{"formula": "the reaction HCO* → CH* + O* on Ni-terminated δ-Ni2Si(100) (axes b < a < c) precovered with 15.3 Si per nm²", "case": "1.05 nm² cell", "xc": "rev-vdW-DF2", "C-O bond length in the transition state (breaking bond) [Å]": 1.76, "ν_imag of the transition state (magnitude, slab frozen) [1/cm]": 403, "q_Bader(ads) at the TS [e]": -2.43, "ZPVE correction to the forward barrier height [eV]": -0.06}
{"formula": "*CF3C(O)2CC(CF3)O → *CF3C(O)CC(CF3)O + *O over Rh(100)", "xc": "rev-vdW-DF2", "C-O bond length in the transition state (breaking bond) [Å]": 2.04, "ν_imag of the transition state (magnitude, slab frozen) [1/cm]": 213, "q_Bader(ads) at the TS [e]": -1.60, "ZPVE correction to the forward barrier height [eV]": -0.03}